Simulation summary

Calculations on Be on Si's site next to Be on Si's site in 4H-SiC (P63mc) (4H polytype, charge -1, spin 1/2, on the hexagonal site of Si and the hexagonal site of Si, about C1 symmetry, nucleus: Si with 4 C at 1.86 to 1.90 Å, 1.86 Å from the atom with the most spin) with HSE yield a Voronoi atomic spin population ρ of 0.004 electrons, an integrated s spin density inside the atomic PAW sphere of -0.003 electrons, a p-projected spin magnetization within the atom's PAW sphere of -0.006 electrons and an atomic d spin population ρ$_d$ (PAW sphere) of 0.009 electrons.
Calculations on Si$_\text{Hf}$-C$_\text{O}$ in ferroelectric orthorhombic HfO$_2$ (charge -1, spin 1/2, on the O site with 4 Hf at a mean 2.18 Å, about C1 symmetry, nucleus: Hf with 6 O at 2.04 to 2.25 Å and 1 C at 2.32 Å, 2.32 Å from the atom with the most spin) with HSE (remark: this charge is never the stable one; the electron may be partly the host's own) yield a Voronoi atomic spin population ρ of 0.045 electrons, an integrated s spin density inside the atomic PAW sphere of 0.001 electrons, a p-projected spin magnetization within the atom's PAW sphere of 0.003 electrons and an atomic d spin population ρ$_d$ (PAW sphere) of 0.034 electrons.